{"formula": "monoclinic hafnium(IV) oxide", "case": "Li-on-Hf substitution (Li_Hf), most stable configuration of each charge state", "xc": "HSE06", "remark": "not checked against measurements", "change in charged-state formation energy at EF = VBM, q = -3, hydrostatic ΔV/V = -1.5% [meV]": 130, "change in charged-state formation energy at EF = VBM, q = -3, hydrostatic ΔV/V = +1.5% [meV]": -98, "formation energy at -2% (001) biaxial strain relative to the unstrained crystal, charge state -3, Fermi level at the valence band maximum [meV]": 369, "formation energy at +2% (001) biaxial strain relative to the unstrained crystal, charge state -3, Fermi level at the valence band maximum [meV]": -331, "formation energy relative to the unstrained crystal at -1% strain under [100] uniaxial stress, charge -3, Fermi energy at the valence band edge [meV]": 144, "formation energy relative to the unstrained crystal at +1% strain under [100] uniaxial stress, charge -3, Fermi energy at the valence band edge [meV]": -147}
{"formula": "w-aluminium nitride", "case": "Co-on-Al substitution (Co_Al), most stable configuration of each charge state", "xc": "HSE06", "remark": "not checked against measurements", "change in defect formation energy at -1.5% volumetric strain under hydrostatic deformation, charge state 0 [meV]": 38, "change in defect formation energy at +1.5% volumetric strain under hydrostatic deformation, charge state 0 [meV]": -36, "E_form(ε_biax = -2%) − E_form(ε_biax = 0), (001) plane, q = 0 [meV]": 66, "E_form(ε_biax = +2%) − E_form(ε_biax = 0), (001) plane, q = 0 [meV]": -83, "strain-induced shift in formation energy for the lowest-energy defect orientation, uniaxial stress along [100], -1% strain, q = 0 [meV]": 5, "strain-induced shift in formation energy for the lowest-energy defect orientation, uniaxial stress along [100], +1% strain, q = 0 [meV]": -19}
{"formula": "4H-carborundum", "sg": "P63mc", "case": "complex of O at an interstitial site and H at an interstitial site (O_i–H_i), most stable configuration of each charge state", "xc": "HSE06", "remark": "not checked against measurements", "change in charged-state formation energy at EF = VBM, q = +1, hydrostatic ΔV/V = -1.5% [meV]": 248, "change in charged-state formation energy at EF = VBM, q = +1, hydrostatic ΔV/V = +1.5% [meV]": -239, "formation energy at -2% (001) biaxial strain relative to the unstrained crystal, charge state +1, Fermi level at the valence band maximum [meV]": 757, "formation energy at +2% (001) biaxial strain relative to the unstrained crystal, charge state +1, Fermi level at the valence band maximum [meV]": -534, "change in defect formation energy at -1% strain under uniaxial stress along [100] for charge state +1, most favorable orientation, Fermi level at the VBM [meV]": 110, "change in defect formation energy at +1% strain under uniaxial stress along [100] for charge state +1, most favorable orientation, Fermi level at the VBM [meV]": -134}